{"compound": "substitutional gallium on an zirconium site in a-Ru50Zr50", "system": "site-averaged", "method": "r²SCAN", "remark": "not checked against measurements; a learned potential made the glass; only 1 site gave a value", "substitutional energy with respect to bulk gallium and bulk zirconium [eV]": 0.63}
{"compound": "the gas-phase dissociative ionization e⁻ + RhCp(CO)(thf) → RhCp(thf) + CO⁺ + 2 e⁻", "system": "thf: tetrahydrofuran", "method": "ωB97M-V//ωB97X-D3(BJ)", "remark": "not checked against measurements", "reaction threshold energy from thermochemistry at 0 K [eV]": 16.13}
{"compound": "amorphous oxide with a metal composition of In:Ga:Zn = 5:1:3", "system": "O atom (of a hydroxyl; neighbours In at 2.21 Å (which has 6 O), In at 2.24 Å (5 O), In at 2.37 Å (6 O); H at 0.992 Å; 0.99 Å from the defect) at interstitial H (charge +1; as a hydroxyl; nearest metals Ga at 2.5 Å, In at 2.6 Å, In at 2.6 Å, In at 2.9 Å and In at 3.1 Å), broadening = 1 eV, energy calibrated to expt. ZnO peak", "method": "r2SCAN with a full core hole", "remark": "such values missed their lab check; a learned potential made the glass", "onset energy of the oxygen K-edge NEXAFS spectrum at the 0.25 Mb level [eV]": 533.06, "center of gravity of the O K-edge absorption from 528 to 548 eV [eV]": 539.39, "O K-edge XAS peak position (1st of 4 peaks) [eV]": 535.0, "O K-edge absorption peak energy (2nd of 4 peaks) [eV]": 538.9, "O K-edge XANES peak position (peak 3 of 4) [eV]": 540.7, "position of the 4th of 4 absorption peaks at the O K edge [eV]": 546.6}
{"compound": "Al5Mo", "space_group": "R-3c", "system": "interstitial O next to a vacancy of Al, vacancy on the 12c Al site, in a hole beside the vacant site", "method": "r2SCAN + defect scattering theory", "remark": "not checked against measurements", "average residual resistivity per at.% over crystal directions, dilute limit [μΩ cm per at.%]": 27.5, "Δρ0,a/c in the dilute limit [μΩ cm per at.%]": 30.7, "out-of-plane (c-axis) residual resistivity per at.%, dilute limit [μΩ cm per at.%]": 21.3}
{"compound": "HfZrO4 (HZO)", "space_group": "Pc, no. 7", "system": "defect pair of a W-for-Hf substitution and a Ga-for-Hf substitution, polar orthorhombic phase, Hf and Zr in alternate (001) planes, charge -1, spin 1, about C1 symmetry, nucleus: Zr with 7 O at 2.02 to 2.31 Å, 3.41 Å from the atom with the most spin", "method": "r2SCAN on HSE06 geometries", "remark": "hardly checked against measurements for such a metal; the isotropic part lacks core polarization; in a test radical the isotropic part was over 25% off the all-electron value", "Zr-91 spin-dipolar hyperfine constant A_dip (A∥ = A_iso + 2A_dip) [MHz]": 0.23}
{"compound": "gaseous Mo(SiF2I)I3", "method": "ωB97M-V//ωB97X-D3(BJ)", "remark": "the singlet is spin-contaminated, so the true gap may be twice this", "ES − ET [kJ/mol]": 53.6}
{"compound": "reaction Hf(CH3NCH2)(N(CH3)2)2(Cp)* → Hf(N(CH3)2)2(Cp)* + CH3NCH2* on Hf/N-terminated HfN(100)", "method": "rev-vdW-DF2", "remark": "this method missed its lab check; only an estimate, as no saddle converged", "energy barrier for the surface reaction from the adsorbed initial state [eV]": 0.94}
{"compound": "a-InGaZnO4 (6.9 OH/nm²)", "system": "band of the Ga-O stretch of OH bonded to Ga (one mode per cell) at the reacting site before the step O-Si(SiCl3)Cl2* + H2O → O-Si(SiCl3)Cl(OH)* + HCl (earlier: Si2Cl6 binds at O-H and loses Cl as HCl; SiCl3 = trichlorosilyl), in-plane cell area of 1.2 nm²", "method": "GGA-PBEsol", "remark": "such values missed their lab check in r2SCAN+rVV10; one small patch, and a learned potential made the glass", "harmonic frequency [cm-1]": 602}
{"compound": "clean GaAs(001)-β2(2×4)", "system": "neutral Bi atom on As's site, 2.55 nm² cell", "method": "RPBE//r2SCAN+rVV10", "remark": "r2SCAN+rVV10 missed its lab check", "surface segregation energy from layer 7 to the outermost layer, negative if favored [eV]": -1.08, "segregation energy from the seventh atomic layer to the third atomic layer (a fourfold site) (negative if favourable) [eV]": -0.40, "segregation energy from the seventh atomic layer to the third atomic layer (a threefold site next to one anion) (negative if favourable) [eV]": -1.00, "E_seg (layer 7 → layer 5), negative if favorable [eV]": -0.19}
{"compound": "Si2H6(ads) → SiH3SiH2(ads) + H(ads) on Me-amd-precovered (2.4 nm⁻²) Ru(10-15)", "system": "1.69 nm² cell, Me-amd: N,N'-dimethylacetamidinate", "method": "harmonic transition-state theory on optB88-vdW//rev-vdW-DF2", "remark": "the same calculation in rev-vdW-DF2 missed its lab check on clean surfaces' barriers; any barrier to entering the layer is left out", "log10 of the reactive sticking coefficient at 300 °C, neglecting site blocking by the layer": 0.0}
{"compound": "F adatom on Ti(0001)", "system": "fluorine coverage of 1.9 nm⁻², most stable position", "method": "BEEF-vdW on rescaled rev-vdW-DF2 geometries", "remark": "the same calculation in rev-vdW-DF2 missed its lab check on pure metals; magnetic, but relaxed without spin", "adsorption energy of F from gaseous HF with release of ½ H2(g), negative for exothermic adsorption [eV]": -2.88}
{"compound": "m-hafnium oxide", "system": "defect pair of a Zr-for-Hf substitution and a Lu-for-Hf substitution, charge +1, spin 1, about C1 symmetry, nucleus: O with 2 Hf at 2.11 to 2.27 Å and 1 Lu at 2.25 Å, with the most spin", "method": "PBEsol on HSE06 geometries", "isotropic ¹⁷O hyperfine constant A_iso [MHz]": -9.89, "anisotropic part b of the ¹⁷O hyperfine interaction (A∥ = a_iso + 2b) [MHz]": -31.2, "¹⁷O quadrupolar coupling constant CQ [MHz]": -6.47, "site spin magnetisation (Voronoi-cell integration) [electrons]": 0.486}